{"compound": "orthorhombic CoFe2Pt", "space_group": "Pmmm", "system": "using the Fe2PtPd cell parameters", "method": "r2SCAN+rVV10", "magnetic moment [Bohr magnetons per atom]": 2.07}
{"compound": "monoclinic FeMnPt", "space_group": "Cm", "method": "PBE", "formation enthalpy [eV per atom]": -0.02}
{"compound": "NaNbO3", "space_group": "Amm2", "method": "PBE0@PBE", "calculated E_g [eV]": 4.59, "experimental value": "NaNbO3 (Pbcm): band gap 3.4 eV (photoconductivity)"}
{"compound": "trigonal C5Mo2TaW2", "space_group": "P3m1", "system": "P = 6 GPa", "method": "r2SCAN", "DOS within ~0.2 eV of E_F [states/eV per atom]": 0.257}
{"compound": "orthorhombic HfO4V", "space_group": "Cmmm", "method": "PBE", "V/N [Å3/atom]": 11.4}
{"compound": "CoNiCu", "space_group": "Fmm2", "method": "WC", "DOS within ~0.2 eV of E_F [states/eV per atom]": 1.257, "mean carrier speed at the Fermi energy [10⁵ m/s]": 2.599, "spin polarization near E_F [%]": -71.35, "maximum atom-resolved spin moment [Bohr magnetons]": 1.749}
{"compound": "PtNiAl2", "space_group": "P4/mmm", "system": "+3.38% shear strain between [010] and [001]", "method": "LDA", "DOS within ~0.2 eV of E_F [states/eV per atom]": 0.379, "mean carrier speed at the Fermi energy [10⁵ m/s]": 7.623}
{"compound": "hexagonal CoGa3Lu2", "space_group": "P6_3/mmc", "method": "PBE", "maximum atom-resolved spin moment [Bohr magnetons]": 0.320}
{"compound": "BiSb5Se9", "system": "atomically thin sheet, uniaxial ΔL/L_0 = +0.8% along the in-plane direction orthogonal to a shortest lattice vector", "method": "HSE06@PBE", "E_vac − E_VBM [eV]": 5.69}
{"compound": "WTiV2Si4", "space_group": "Pmm2", "method": "MACE-MPA-0 (machine-learned potential)", "remark": "doubtful: it relaxed to a cell whose proportions differ from the given one's by over 8%", "formation enthalpy [eV per atom]": -0.28}
{"compound": "orthorhombic Fe3NiO4", "space_group": "Pmmm", "system": "(001) in-plane biaxial strain of +2%, no out-of-plane cell relaxation", "method": "LDA", "calculated E_g [eV]": 0.00}
{"compound": "rutile-type calcium bromide", "system": "P = 2 GPa", "method": "GLLB-SC", "electron effective mass m* [mₑ]": 0.49}
{"compound": "monoclinic Al2GaIn2P5", "space_group": "Cm", "method": "mBJ", "remark": "doubtful", "electron effective mass m* [mₑ]": 0.20}
{"compound": "orthorhombic AlFePdRh", "space_group": "Pmmm", "method": "PBE", "remark": "not the ground state", "magnetic moment [Bohr magnetons per atom]": 0.84}
{"compound": "hexagonal Ge3Ti2V3", "space_group": "P6_3/mcm", "method": "PBEsol", "formation enthalpy [eV per atom]": -0.43}
{"compound": "InGa2Al3As6", "space_group": "P31m", "method": "PBE", "formation enthalpy [eV per atom]": -0.39}
{"compound": "GeSc2SeTe3", "system": "atomically thin sheet", "method": "rVV10", "remark": "doubtful", "work function [eV]": 4.92}
{"compound": "trigonal Cd6SSe5", "space_group": "P3m1", "method": "r2SCAN", "formation enthalpy [eV per atom]": -0.77}
{"compound": "rhombohedral P2Se3 (diphosphorus triselenide)", "space_group": "R-3m", "method": "PBE+D3", "Hill-averaged shear modulus G_H [GPa]": 24.94, "VRH Young's modulus [GPa]": 61.53, "elastic stiffness c11 [GPa]": 127.0, "elastic stiffness c12 [GPa]": 27.67, "elastic stiffness c13 [GPa]": 17.80, "elastic stiffness c33 [GPa]": 34.46}
{"compound": "hexagonal Al3C3Lu", "space_group": "P6_3/mmc", "system": "using the ScAl3C3 cell parameters", "method": "PBEsol", "average nearest-neighbour interatomic distance [Å]": 2.050, "average distance from the Lu site to its 6 nearest neighbors [Å]": 2.440}
{"compound": "HfZrN2", "space_group": "P4/mmm", "method": "PBE", "DOS within ~0.2 eV of E_F [states/eV per atom]": 0.313, "mean carrier speed at the Fermi energy [10⁵ m/s]": 10.10}
{"compound": "CuPt-ordered GaInP2", "system": "(0001)-plane biaxial strain: +1.5%", "method": "LDA", "electron effective mass m* [mₑ]": 0.08, "experimental value": "GaInP2 (partially ordered, R3m): electron mass 0.08 m_e (film, from linear shift of interface free-electron to acceptor line in GaAs/GaInP2 heterostructure, magneto-photoluminescence)"}
{"compound": "orthorhombic S4SnTi", "space_group": "Imma", "system": "(001)-plane biaxial strain: -4.5%", "method": "PBE", "distance from Sn to its farthest first-shell neighbor [Å]": 2.666, "lattice strain perpendicular to the (001) planes [%]": 3.913}
{"compound": "orthorhombic Pb2ZrTiO6 (PZT 50/50)", "space_group": "Pmm2", "method": "HSE06", "calculated min. direct gap [eV]": 3.610}